DFT results

When copper oxide (CuO) in #131 is calculated with DFT-r2SCAN, the N(E) within ~0.2 eV of E_F is 0.554 states/eV per atom and the mean magnitude of the group velocity on the Fermi surface is 2.955 10⁵ m/s.
We ran BLYP on gold lead tin oxide (Au₂PbSnO₄) in #164 and found that its N(E) within ~0.2 eV of E_F is 0.334 states/eV per atom.